Relaxed structures from a DFT study of Be on Ga's site at the perfect screw dislocation in GaAs (F-43m)

They can include metastable forms and reference structures, such as a clean host or a free molecule. Learned potentials proposed many of the starting structures, and made any amorphous part.

The host after the guest has left (288 As and 288 Ga atoms), relaxed in r2SCAN:
576
Lattice="21.2493 -19.6576 2.0034 20.655 19.6576 -2.0062 0 0 16.0337" pbc="T T T"
Ga 30.112 10.23 -0.984
As 27.784 9.453 -0.77
Ga 13.84 6.891 -0.676
As 13.845 9.344 -0.738
As 25.467 6.19 -0.592
Ga 16.157 10.18 -0.587
Ga 23.124 10.263 -0.576
Ga 25.43 13.557 -0.596
As 18.509 6.126 -0.509
Ga 20.819 6.969 -0.501
As 20.81 9.423 -0.53
As 16.157 12.634 -0.539
As 23.115 12.719 -0.504
Ga 18.464 13.479 -0.457
Ga 18.535 3.675 -0.374
As 18.441 15.932 -0.3
Ga 20.738 16.788 -0.28
Ga 40.718 0.404 0.034
As 20.655 19.237 -0.018
Ga 33.766 0.301 0.133
Ga 5.785 0.483 0.116
As 25.7 -3.643 0.37
Ga 14.12 -2.954 0.377
Ga 28.016 -2.808 0.431
As 5.686 2.923 0.387
Ga 35.993 3.621 0.441
As 31.585 -0.69 0.554
As 33.685 2.759 0.598
Ga 8.002 3.696 0.621
As 11.852 -3.882 0.691
As 8.009 6.161 0.734
As 30.428 -6.948 0.849
Ga 11.812 -6.298 0.769
Ga 31.308 6.936 0.877
As 10.341 9.395 0.99
As 31.294 9.396 0.968
As 9.462 -6.972 1.115
Ga 10.33 6.936 1.066
Ga 28.935 3.731 1.168
As 28.971 6.178 1.157
Ga 12.681 10.139 1.241
Ga 32.763 -6.225 1.255
As 12.724 2.785 1.328
Ga 26.618 10.277 1.272
As 32.766 -3.784 1.353
As 15.016 6.091 1.375
Ga 24.298 7.001 1.424
As 17.325 9.379 1.434
As 24.297 9.455 1.41
As 26.617 12.738 1.358
Ga 7.038 -2.768 1.53
As 26.642 2.924 1.52
Ga 15.027 3.635 1.515
As 21.987 6.161 1.509
Ga 17.33 6.924 1.473
Ga 19.636 10.22 1.477
As 19.626 12.674 1.54
Ga 14.998 13.433 1.468
Ga 21.933 13.517 1.528
As 4.738 -3.641 1.589
Ga 22.006 3.707 1.636
Ga 35.056 -2.942 1.661
As 10.708 -0.567 1.659
As 19.706 2.854 1.665
As 21.898 15.969 1.695
Ga 26.679 0.485 1.797
As 24.404 -0.389 1.939
Ga 12.942 0.371 1.913
As 17.496 -0.451 2.013
As 35.03 -0.487 2.05
Ga 2.278 0.439 2.011
Ga 19.787 0.407 1.95
As 6.952 -0.334 2.1
Ga 37.307 0.372 2.083
As 20.005 -16.803 2.299
Ga 22.308 -15.952 2.312
As 22.205 -3.683 2.279
Ga 17.567 -2.902 2.267
Ga 24.51 -2.833 2.312
As 22.286 -13.497 2.445
As 19.929 -6.982 2.438
Ga 22.241 -6.139 2.441
As 15.267 -3.752 2.399
As 37.186 2.82 2.398
Ga 4.533 3.732 2.409
Ga 17.634 -12.736 2.494
Ga 24.598 -12.66 2.518
As 17.626 -10.279 2.541
As 24.597 -10.201 2.546
Ga 19.94 -9.439 2.49
Ga 15.28 -6.206 2.535
As 15.319 -13.574 2.591
As 26.92 -6.902 2.603
As 29.275 -3.628 2.603
Ga 10.609 -2.914 2.61
Ga 26.911 -9.359 2.679
As 9.173 3.011 2.723
Ga 32.541 3.625 2.704
Ga 12.969 -9.482 2.753
As 12.969 -7.032 2.769
Ga 29.257 -6.102 2.788
As 32.481 6.09 2.823
Ga 30.117 10.239 3.022
Ga 9.07 0.607 3.07
As 30.162 2.973 3.141
As 11.523 6.105 3.14
Ga 8.289 -6.101 3.183
Ga 11.521 3.64 3.229
Ga 27.791 6.981 3.212
As 27.791 9.442 3.235
As 33.947 -7.081 3.257
Ga 13.845 6.904 3.347
As 13.842 9.358 3.295
As 8.313 -3.631 3.363
Ga 31.592 -2.993 3.356
As 25.47 6.186 3.416
Ga 16.158 10.182 3.429
Ga 23.119 10.256 3.432
Ga 25.425 13.549 3.404
Ga 25.473 3.737 3.537
As 18.5 6.116 3.5
Ga 20.811 6.961 3.507
As 20.806 9.416 3.478
As 16.154 12.635 3.484
As 23.111 12.711 3.503
As 36.246 -3.773 3.631
Ga 29.943 0.643 3.624
As 16.212 2.814 3.579
Ga 18.523 3.661 3.636
Ga 18.46 13.48 3.56
Ga 38.539 -2.911 3.737
Ga 3.542 -2.832 3.656
As 23.176 2.89 3.654
As 18.434 15.934 3.726
Ga 20.73 16.791 3.74
As 27.805 -0.405 3.884
Ga 23.243 0.441 3.913
As 38.506 -0.46 4.02
As 3.381 -0.393 4
As 20.964 -0.422 3.965
Ga 16.258 0.375 3.957
Ga 40.78 0.404 4.04
As 20.651 19.239 4.032
As 13.931 -0.482 4.064
Ga 5.648 0.44 4.08
Ga 33.971 0.382 4.126
Ga 21.034 -2.871 4.25
As 23.48 -16.769 4.292
Ga 18.836 -15.99 4.339
As 18.735 -3.726 4.284
Ga 18.763 -6.18 4.435
As 25.692 -3.648 4.387
Ga 14.075 -2.926 4.384
As 31.771 -0.663 4.445
As 5.708 2.909 4.398
As 18.809 -13.535 4.477
As 25.763 -13.472 4.529
Ga 21.12 -12.693 4.459
As 21.109 -10.237 4.497
Ga 23.423 -9.4 4.534
As 16.454 -7.021 4.525
As 23.413 -6.942 4.472
Ga 28.019 -2.855 4.486
Ga 36.008 3.637 4.462
Ga 14.153 -12.764 4.639
Ga 16.46 -9.476 4.562
Ga 25.729 -6.11 4.563
As 33.696 2.793 4.642
Ga 28.076 -12.654 4.7
As 14.147 -10.313 4.708
As 28.079 -10.201 4.707
As 11.742 -3.664 4.676
Ga 7.996 3.834 4.681
Ga 11.759 -6.15 4.768
As 7.988 6.256 4.759
Ga 30.408 -9.429 4.941
As 30.421 -6.975 4.862
Ga 31.297 6.933 4.889
As 10.341 9.411 5.003
As 31.291 9.395 4.972
As 9.452 -6.954 5.128
Ga 10.335 6.954 5.073
Ga 32.776 -6.318 5.236
As 28.967 6.16 5.182
As 32.816 -3.903 5.324
Ga 28.938 3.705 5.278
Ga 12.669 10.177 5.273
Ga 26.608 10.278 5.269
As 12.717 2.735 5.368
As 15.011 6.073 5.392
Ga 24.295 6.994 5.433
As 17.324 9.374 5.447
As 24.293 9.449 5.415
As 26.603 12.732 5.363
Ga 7.056 -2.809 5.505
As 26.629 2.91 5.543
Ga 15.025 3.609 5.536
As 21.985 6.157 5.515
Ga 17.327 6.917 5.486
Ga 19.637 10.218 5.488
Ga 14.983 13.442 5.485
Ga 21.94 13.521 5.536
As 4.743 -3.656 5.591
Ga 35.085 -2.968 5.642
Ga 22.005 3.704 5.643
As 19.63 12.674 5.552
Ga 9.033 0.557 5.677
As 19.704 2.852 5.668
As 21.908 15.976 5.704
Ga 19.779 0.402 5.92
Ga 26.651 0.47 5.867
As 17.497 -0.461 5.955
As 35.152 -0.516 6.02
As 6.825 -0.388 6.032
As 24.374 -0.394 5.958
Ga 12.845 0.329 6.128
Ga 2.284 0.44 6.07
Ga 37.392 0.372 6.069
As 20.015 -16.805 6.307
Ga 22.314 -15.957 6.318
As 22.198 -3.687 6.292
Ga 17.558 -2.908 6.26
Ga 24.499 -2.836 6.331
As 15.26 -3.761 6.378
As 37.2 2.811 6.404
Ga 4.531 3.731 6.394
As 22.291 -13.502 6.454
Ga 17.637 -12.73 6.505
Ga 24.601 -12.662 6.528
Ga 19.939 -9.438 6.503
As 19.926 -6.982 6.452
Ga 15.278 -6.214 6.53
Ga 22.237 -6.142 6.454
As 15.323 -13.565 6.612
As 17.626 -10.275 6.555
As 24.591 -10.209 6.555
As 26.901 -6.933 6.61
As 29.236 -3.676 6.616
Ga 12.963 -9.483 6.727
Ga 26.91 -9.39 6.683
As 12.96 -7.028 6.716
As 9.168 2.871 6.656
Ga 29.227 -6.134 6.794
Ga 10.607 -3.016 6.823
Ga 32.44 3.635 6.765
As 32.465 6.101 6.837
As 31.677 -0.632 6.981
Ga 30.109 10.233 7.03
As 10.691 -0.59 7.081
As 11.508 6.105 7.144
Ga 8.269 -6.111 7.201
Ga 31.581 -3.059 7.221
As 30.116 2.865 7.231
Ga 11.478 3.642 7.205
Ga 27.77 7.016 7.207
As 27.779 9.462 7.233
As 33.917 -7.033 7.31
As 13.838 9.358 7.303
As 8.271 -3.654 7.401
As 25.463 6.182 7.423
Ga 13.837 6.9 7.353
Ga 16.154 10.184 7.438
Ga 23.125 10.262 7.439
Ga 25.432 13.557 7.415
As 18.511 6.123 7.509
Ga 20.821 6.966 7.516
As 20.813 9.42 7.487
As 16.147 12.639 7.494
As 23.117 12.718 7.512
As 16.239 2.814 7.595
Ga 18.536 3.671 7.644
Ga 25.471 3.729 7.564
Ga 18.456 13.48 7.567
As 36.214 -3.765 7.659
Ga 3.556 -2.824 7.66
As 23.165 2.888 7.665
As 18.425 15.933 7.733
Ga 20.725 16.787 7.745
Ga 38.51 -2.908 7.756
As 27.751 -0.409 7.901
Ga 33.817 0.307 7.945
Ga 23.192 0.439 7.921
As 14.184 -0.504 8.048
As 3.481 -0.381 8.026
As 20.907 -0.422 7.973
Ga 16.425 0.379 7.957
As 20.637 19.234 8.028
As 38.444 -0.463 8.075
Ga 40.724 0.399 8.073
Ga 5.785 0.485 8.14
Ga 29.946 0.568 8.24
As 23.476 -16.766 8.308
Ga 18.843 -15.989 8.348
As 18.716 -3.722 8.291
Ga 21.016 -2.87 8.257
Ga 18.751 -6.177 8.445
As 25.68 -3.663 8.392
Ga 14.12 -2.954 8.393
As 5.688 2.925 8.407
As 18.812 -13.537 8.484
As 25.766 -13.471 8.542
Ga 21.121 -12.696 8.466
As 21.109 -10.242 8.506
Ga 23.421 -9.404 8.544
As 16.439 -7.014 8.535
As 23.407 -6.95 8.482
Ga 27.989 -2.825 8.489
Ga 35.975 3.608 8.455
Ga 16.449 -9.471 8.572
Ga 25.721 -6.116 8.572
As 33.665 2.735 8.617
Ga 8.003 3.7 8.64
Ga 14.136 -12.746 8.651
Ga 28.073 -12.63 8.746
As 14.127 -10.283 8.716
As 28.077 -10.182 8.735
As 11.852 -3.882 8.706
Ga 11.812 -6.297 8.785
As 8.011 6.167 8.754
As 30.405 -6.952 8.873
Ga 31.29 6.959 8.9
Ga 30.411 -9.413 8.957
As 10.338 9.409 9.012
As 31.294 9.416 8.985
As 9.461 -6.97 9.128
Ga 10.332 6.947 9.086
Ga 28.945 3.832 9.217
As 28.941 6.255 9.181
Ga 32.713 -6.154 9.257
As 12.726 2.786 9.346
Ga 12.659 10.208 9.261
Ga 26.615 10.286 9.282
As 32.687 -3.685 9.365
As 15.02 6.09 9.394
Ga 24.299 7.003 9.438
As 24.298 9.457 9.423
As 26.619 12.744 9.37
Ga 7.04 -2.768 9.546
As 26.657 2.905 9.541
Ga 15.03 3.633 9.533
As 21.989 6.159 9.525
Ga 17.333 6.925 9.492
As 17.327 9.38 9.453
Ga 19.639 10.219 9.494
Ga 14.97 13.469 9.485
Ga 21.935 13.516 9.544
As 4.741 -3.642 9.605
Ga 35.014 -2.924 9.648
As 19.627 12.673 9.558
As 10.711 -0.567 9.675
As 19.704 2.852 9.683
Ga 22.003 3.704 9.655
As 21.898 15.967 9.712
Ga 12.946 0.37 9.929
Ga 26.589 0.433 9.858
As 17.49 -0.454 10.031
As 34.855 -0.492 10.022
As 24.32 -0.396 9.961
Ga 2.265 0.438 10.043
Ga 19.777 0.405 9.97
As 6.957 -0.333 10.118
Ga 37.179 0.36 10.076
As 20.008 -16.806 10.322
Ga 22.31 -15.953 10.332
As 22.188 -3.692 10.295
Ga 17.566 -2.904 10.285
Ga 24.486 -2.834 10.33
As 15.266 -3.751 10.415
As 37.162 2.809 10.411
Ga 4.532 3.734 10.429
As 22.285 -13.498 10.465
Ga 17.628 -12.744 10.509
Ga 24.597 -12.66 10.537
Ga 19.934 -9.445 10.508
As 19.922 -6.988 10.456
Ga 22.231 -6.145 10.46
As 15.312 -13.584 10.606
As 17.621 -10.285 10.558
As 24.594 -10.203 10.565
As 26.908 -6.904 10.622
Ga 15.28 -6.204 10.553
As 29.253 -3.62 10.607
Ga 10.612 -2.912 10.627
Ga 26.907 -9.358 10.699
As 9.175 3.014 10.74
Ga 32.469 3.65 10.738
Ga 12.969 -9.474 10.77
As 12.97 -7.025 10.786
Ga 29.234 -6.081 10.805
Ga 30.091 0.583 10.754
As 32.482 6.112 10.831
Ga 30.117 10.252 11.042
Ga 9.075 0.608 11.086
As 30.122 2.998 11.149
Ga 8.292 -6.099 11.198
Ga 11.524 3.643 11.246
As 11.525 6.11 11.155
Ga 27.774 7.035 11.231
As 33.899 -6.988 11.285
As 13.838 9.377 11.293
As 27.784 9.481 11.257
As 8.317 -3.629 11.378
Ga 31.525 -2.773 11.358
As 25.467 6.196 11.43
Ga 13.844 6.917 11.354
Ga 16.154 10.197 11.44
Ga 23.123 10.256 11.448
Ga 25.429 13.545 11.422
Ga 25.476 3.741 11.524
As 18.505 6.114 11.517
Ga 20.815 6.96 11.524
As 20.81 9.415 11.494
As 16.145 12.652 11.49
As 23.115 12.71 11.518
As 16.215 2.811 11.596
Ga 18.455 13.488 11.57
As 36.186 -3.736 11.652
Ga 3.543 -2.836 11.672
As 23.176 2.894 11.672
Ga 18.525 3.659 11.654
As 18.42 15.943 11.729
Ga 20.721 16.791 11.75
Ga 38.489 -2.899 11.755
As 27.91 -0.304 11.814
Ga 23.213 0.444 11.941
As 38.387 -0.451 12.042
As 3.385 -0.396 12.019
As 20.943 -0.423 11.993
Ga 16.261 0.373 11.978
As 20.63 19.24 12.028
As 13.934 -0.481 12.082
Ga 33.673 0.285 12.148
Ga 5.651 0.44 12.097
Ga 40.696 0.398 12.061
As 23.478 -16.77 12.314
As 18.733 -3.726 12.304
Ga 21.03 -2.871 12.269
Ga 18.818 -16.001 12.353
As 25.692 -3.631 12.393
Ga 14.078 -2.925 12.402
Ga 27.987 -2.73 12.432
As 31.421 -0.554 12.38
As 5.709 2.909 12.415
As 18.801 -13.543 12.493
As 25.764 -13.469 12.548
Ga 21.113 -12.697 12.477
As 21.107 -10.24 12.515
As 16.454 -7.019 12.542
As 23.415 -6.938 12.49
Ga 18.762 -6.179 12.454
Ga 35.973 3.62 12.471
Ga 16.461 -9.473 12.579
Ga 23.422 -9.396 12.552
Ga 25.731 -6.09 12.581
As 33.671 2.757 12.621
Ga 14.151 -12.756 12.653
Ga 28.078 -12.644 12.719
As 14.15 -10.306 12.724
As 28.083 -10.189 12.725
As 11.745 -3.66 12.693
Ga 7.997 3.836 12.698
Ga 11.762 -6.144 12.786
As 7.99 6.258 12.775
As 30.419 -6.939 12.875
Ga 31.3 6.946 12.898
Ga 30.409 -9.398 12.96
As 10.343 9.42 13.014
As 31.295 9.405 12.989
As 9.454 -6.944 13.147
Ga 10.336 6.962 13.087
Ga 28.93 3.765 13.184
As 28.96 6.208 13.185
Ga 32.74 -6.169 13.28
Ga 12.671 10.19 13.27
Ga 26.609 10.283 13.301
As 32.724 -3.723 13.379
As 12.718 2.735 13.383
As 15.013 6.073 13.396
Ga 24.297 6.998 13.447
As 24.294 9.452 13.436
As 26.603 12.735 13.388
Ga 7.059 -2.81 13.52
As 26.639 2.938 13.537
Ga 15.026 3.609 13.548
As 21.987 6.16 13.535
Ga 17.327 6.919 13.497
As 17.325 9.377 13.454
Ga 19.638 10.22 13.499
Ga 14.984 13.46 13.496
Ga 21.941 13.521 13.549
As 4.747 -3.659 13.606
As 19.631 12.676 13.559
Ga 35.024 -2.92 13.683
Ga 9.037 0.557 13.691
As 19.706 2.853 13.689
Ga 22.007 3.707 13.657
As 21.91 15.976 13.71
Ga 26.69 0.49 13.767
As 17.498 -0.458 13.981
As 6.831 -0.39 14.046
As 24.405 -0.377 13.956
Ga 19.78 0.405 13.95
As 34.948 -0.481 14.081
Ga 12.845 0.329 14.145
Ga 2.271 0.439 14.075
Ga 37.237 0.363 14.108
As 19.996 -16.808 14.324
Ga 22.302 -15.961 14.334
As 22.205 -3.679 14.31
Ga 17.561 -2.906 14.281
Ga 24.506 -2.818 14.334
As 15.263 -3.758 14.397
As 37.176 2.813 14.417
Ga 4.529 3.731 14.408
As 22.287 -13.503 14.47
Ga 17.629 -12.737 14.52
Ga 24.6 -12.658 14.545
Ga 19.939 -9.437 14.52
As 19.929 -6.98 14.47
Ga 15.28 -6.211 14.547
Ga 22.241 -6.136 14.47
As 15.315 -13.574 14.622
As 17.625 -10.278 14.571
As 24.597 -10.2 14.571
As 26.921 -6.908 14.625
As 29.261 -3.609 14.592
Ga 12.967 -9.476 14.743
Ga 26.916 -9.37 14.7
As 12.963 -7.023 14.733
As 9.169 2.87 14.671
Ga 32.52 3.639 14.716
Ga 29.247 -6.074 14.808
Ga 10.608 -3.015 14.841
As 32.48 6.104 14.842
As 10.692 -0.59 15.099
As 30.152 2.958 15.119
Ga 8.27 -6.109 15.222
Ga 11.478 3.642 15.22
As 11.509 6.103 15.156
Ga 27.783 7.003 15.231
As 33.923 -7.019 15.295
As 8.271 -3.652 15.42
Ga 31.543 -2.85 15.365
Ga 30.014 0.574 15.413
Ga 25.47 3.74 15.543
As 16.238 2.817 15.611
As 36.214 -3.746 15.665
Ga 3.558 -2.826 15.672
As 23.172 2.892 15.68
Ga 38.51 -2.903 15.766
As 27.817 -0.375 15.843
Ga 23.237 0.442 15.931
As 3.482 -0.382 16.028
As 20.939 -0.414 15.996
Ga 16.422 0.382 15.978
As 14.182 -0.504 16.068
As 38.434 -0.454 16.058
As 23.472 -16.767 16.321
As 18.725 -3.716 16.31
Ga 21.026 -2.863 16.275
Ga 18.825 -15.994 16.363
As 18.807 -13.539 16.5
Ga 21.118 -12.696 16.481
As 21.112 -10.239 16.521
As 23.42 -6.94 16.497
Ga 18.756 -6.171 16.461
As 25.765 -13.471 16.557
Ga 16.453 -9.467 16.588
Ga 23.426 -9.397 16.559
As 16.444 -7.01 16.552
Ga 25.738 -6.103 16.584
Ga 14.146 -12.74 16.663
As 14.132 -10.279 16.731
As 28.081 -10.18 16.749
Ga 28.073 -12.63 16.761
Ga 30.413 -9.409 16.97
